Calculated properties

Calculations on WS3 [Pbcn, no. 60] (at 1 GPa) with r2SCAN+D3(BJ) yield a volume per atom of 23.1 Å³/atom.
Calculations on fergusonite NbLuO4 [C2/c, no. 15] (on the lattice of DyNbO4) with HISS (remark: doubtful) yield an electron band mass of 1.29 m_0.
Calculations on SnTi2Zn2O8 [C2/m, no. 12] with r²SCAN (remark: doubtful) yield a direction-averaged hole mass mh (harmonic mean) of 1.709 m_0.
Calculations on Bi2O3 [P31c, no. 159] with GGA-PBEsol yield a lattice constant a of 7.681 Å, a c-axis length of 6.000 Å, a density of 10.10 g/cm³, a mean distance to the closest neighbouring atom of 2.158 Å, a minimum distance from Bi to its nearest neighbors of 2.156 Å and a distance from bismuth to the furthest atom in its first coordination sphere of 2.450 Å. Measurements on Bi2O3 (bismite, P21/c) find a density of 9200 kg/m³ (298 K).
Calculations on AlGaS2Se [Cmc21] (+0.8% biaxial strain in the (010) plane) with PBEsol+D3(BJ) yield a direction-averaged hole mass mh (harmonic mean) of 0.833 m_0.
Calculations on Ag2CuSnS4 [I-42m] with GGA-PBEsol yield a volume per atom of 21.5 Å³/atom.
Calculations on Ba2SbBr [R-3m, no. 166] with PBEsol+D3(BJ) yield a calculated direct band gap of 1.096 eV.
With GGA-PBEsol, we obtain for Ba3GeSe4 [P4/mmm, no. 123] (on the lattice of Ba3GeS4) a direction-averaged hole mass mh (harmonic mean) of 0.257 m_0 and a 50th-percentile optical transition energy of 3.483 eV.
Calculations on Hg3CdS3Te [R3m, no. 160] with N12 yield a Hill shear modulus of 15.87 GPa, a Hill-averaged Young's modulus of 43.03 GPa, an elastic stiffness constant C11 of 74.87 GPa, an elastic stiffness constant C12 of 38.20 GPa, an elastic stiffness constant C13 of 35.09 GPa and an elastic stiffness constant C33 of 82.02 GPa.
With r2SCAN+rVV10, we obtain for C2GeSi [R3m] (at 2 GPa) a calculated VBM–CBM gap of 0.00 eV.
Calculations on AsSe2 [R-3m, no. 166] with rVV10 yield a density of states N(E) averaged over approximately EF ± 0.2 eV of 0.735 states/eV per atom.
With SCAN, we obtain for TaRbBr6 [R-3m, no. 166] (on the lattice of RbTaCl6) an electron band mass of 1.20 m_0.
Calculations on Co2YSi2 [I4/mmm, no. 139] (at 20 GPa) with PBEsol+DMFT yield a largest paramagnetic-state d-shell local moment at long times of 0.090 μ_B, a largest instantaneous d-electron local moment of 1.339 μ_B and a quasiparticle mass enhancement of 1.183.
Calculations on Cr4ZnGa [P4/nmm] with GGA-PBEsol (remark: not the ground state; doubtful) yield a bulk modulus B0 of 181 GPa.
With HSE06, we obtain for Sc2Ba2O5 [C2/m, no. 12] a calculated VBM–CBM gap of 5.19 eV.
With r²SCAN, we obtain for CrMo2Zr2C5 [R3m, no. 160] (-2% uniaxial strain along [0001]) a lattice constant a of 3.183 Å, a c-axis length of 37.34 Å, a density of 7.397 g/cm³, a mean distance to the closest neighbouring atom of 2.192 Å, a minimum distance from C to its nearest neighbors of 2.122 Å and a distance from carbon to the furthest atom in its first coordination sphere of 2.309 Å.